First-principles data

[optB88-vdW] 1T-HfSe2: average volume per atom = 25.6 A^3/atom
[PBEsol] HfFe2BaO6 [P4/mmm, tetragonal], with the lattice vectors of BaAl2HfO6: magnetic moment per atom = 0.40 Bohr magnetons per atom
[PET-OMAD-S (machine-learned potential)] Pb2CGe [P3m1]: G_H = 16.98 GPa, aggregate Young's modulus Y (VRH) = 45.85 GPa, elastic stiffness c11 = 66.70 GPa, elastic stiffness c12 = 40.29 GPa, elastic stiffness c13 = 39.61 GPa, elastic stiffness c33 = 91.82 GPa
[PET-OMat-S (machine-learned potential)] TiLa2O5 [Pnma, orthorhombic], uniaxial strain ∥ [100]: -3%, transverse dimensions constant: energy relative to the unstrained structure = 7.231 meV atom⁻¹, σ (uniaxial, tension positive) = -4.944 GPa